First-principles data

bromellite (beryllium oxide), substitutional Ru impurity at the Be site | r2SCAN with HSE06 band edges (remark: less sure for a partly filled d or f shell; an unsure finite-size correction; the host's gap may be too narrow) | (2+/+) defect level above the top of the valence band 2.60 eV | (2+/+) defect level below the bottom of the conduction band 6.96 eV | (2-/3-) defect level above the top of the valence band 8.15 eV | (2-/3-) defect level below the bottom of the conduction band 1.42 eV | (3-/4-) defect level above the top of the valence band 8.84 eV | (3-/4-) defect level below the bottom of the conduction band 0.73 eV
gas-phase silylation TiCpCl3 + SiH4 → Ti(SiH3)Cl3 + CpH | transition-state theory with Eckart tunneling on PBE0-D3(BJ)//ωB97X-D3(BJ) (remark: not checked against measurements) | log10 of the bimolecular rate constant in cm³/(molecule·s) at 100 °C (high-pressure limit) -47.8 | log10 of the bimolecular rate constant in cm³/(molecule·s) at 200 °C (high-pressure limit) -40.7 | log10 of the bimolecular rate constant in cm³/(molecule·s) at 300 °C (high-pressure limit) -35.9 | log10 of the bimolecular rate constant in cm³/(molecule·s) at 400 °C (high-pressure limit) -32.6
ligand dissociation on N/Ti-terminated TiN(100) (*Ti(cyclo[CCHCHCHCHCH])(C₆H₆) → *Ti(C₆H₆) + *cyclo[CCHCHCHCHCH]) | optB88-vdW//rev-vdW-DF2 (remark: the same calculation in rev-vdW-DF2 missed its lab check) | intrinsic activation energy of the surface step, from the adsorbed reactant 1.31 eV
[RhCl(CO)₂]2/Si₂H₆ thermal ALD process for RhSi on Si-terminated RhSi(011) (MnP type, b < a < c setting), doses: 10 Pa for 2 s then 100 Pa for 10 s, with 5 s purges | a mean-field microkinetic model on r2SCAN+rVV10//rev-vdW-DF2 (worse than guessing on published processes) (remark: this model missed its lab check; growth from the precursor alone may be false; the model has no sink for the precursor's carbon, so any that stays limits growth; some by-products' volatility is assumed; saturation is unsure, as dense layers rebuild the surface; self-limited growth; the amount may depend on the film's assumed reach) | net Rh gain per ALD cycle at a substrate temperature of 300 °C 25 atoms/nm² | net Si gain per ALD cycle at a substrate temperature of 300 °C 33 atoms/nm² | net Rh gain per ALD cycle at a substrate temperature of 400 °C 27 atoms/nm² | net Si gain per ALD cycle at a substrate temperature of 400 °C 36 atoms/nm²
pristine W(110), reaction [C4H10O3P]H* + Ru(EtCp)2 → [C4H10O3P]Ru(EtCp)* + EtCpH (Ru(EtCp)2 = bis(ethylcyclopentadienyl)ruthenium) at a full inhibitor layer of butylphosphonic acid (bound by BuPO3H2 → PC4H10O3* + ½ H2; 5.4 per nm²), less one molecule per cell,, 1.48 nm² surface unit cell | r2SCAN+rVV10 (remark: not checked against measurements; from a constrained structure, not a true saddle; the reference layer relaxed to a lower form) | apparent activation energy relative to the separated reactants 5.32 eV | reaction barrier from the adsorbed state 5.89 eV
low quartz (silica), Au at an interstitial site, charge +2, spin 1/2, about C2 symmetry, nucleus: Si with 4 O at 1.57 to 1.70 Å, 2.88 Å from the atom with the most spin, mean of 2 alike | DD-PBE0 on HSE06 geometries | Voronoi atomic spin population ρ -0.002 electrons
gas-phase reaction MoO2Br2 + SiH(OSiH3)3 → MoH(O)2Br + SiBr(OSiH3)3, second reactant: a molecular model of a hydride; surface modeled: silica | ωB97M-V//ωB97X-D3(BJ) | ratio of the Eckart tunneling-corrected to the uncorrected rate constant for the highest TS at 100 °C 1 | ratio of the Eckart tunneling-corrected to the uncorrected rate constant for the highest TS at 200 °C 1 | ratio of the Eckart tunneling-corrected to the uncorrected rate constant for the highest TS at 300 °C 1 | ratio of the Eckart tunneling-corrected to the uncorrected rate constant for the highest TS at 400 °C 1
sodium–rhenium neutral-atom pair in isolation, lowest electronic state found, relative to the separated-atom limit | scalar-relativistic CCSD(T) (remark: not checked against measurements; lacks spin-orbit coupling, which matters here; less sure, as one determinant describes the pair poorly) | interaction potential at an internuclear distance of 2.2 Å 1.290 eV | interaction potential at an internuclear distance of 2.4 Å 0.670 eV
5-atom Mo cluster on the Ir(111) surface, unreacted adsorbed state | DFT (PBEsol) (remark: the same calculation in r2SCAN+rVV10 missed its lab check) | energy of the heaped or upright form less the flat-lying form 1.42 eV
iodine–xenon neutral-atom pair in isolation, lowest-energy state found, classical scattering from the repulsive branch, Xe incident on I at rest, as a function of laboratory energy | scalar-relativistic r2SCAN (remark: not checked against measurements) | Sn at 203 eV 674 eV Å² | Sn at 610 eV 1230 eV Å² | Sn at 2035 eV 2240 eV Å² | Sn at 6104 eV 3520 eV Å²
Si-terminated bare CoSi₂(111) surface (outermost trilayer Si-Co-Si), surface Co atom (bonded to H and 7 Si; 0.6 Å below the adsorbate-free surface's top heavy atom) beside reacted AlH3(NMe3) (split into C3H11AlN (on Co and Si) and H (on Co)), coverage = 0.91/nm2 | r2SCAN+rVV10 (remark: other products may be lower) | bond distance R(Co–H) 1.58 Å | length of the shortest cobalt–silicon bond 2.26 Å | longest Co–Si bond length 2.37 Å
aluminum arsenide, substitutional Sn impurity at the As site | hybrid DFT (HSE06) (remark: not checked against measurements) | ZPL of the conduction-band-to-defect transition (initial charge state 0) 1.27 eV | lattice relaxation energy for electron capture by the 0 charge state 0.34 eV | ⟨ħω⟩ (e⁻ capture, initial q = 0) 39 meV | S (Huang–Rhys, lower bound) for e⁻ capture at q = 0 8.8 | classical NMP barrier (e⁻ capture, initial charge state 0) 0.62 eV | luminescence band maximum for radiative capture of an electron by the defect with charge 0 0.92 eV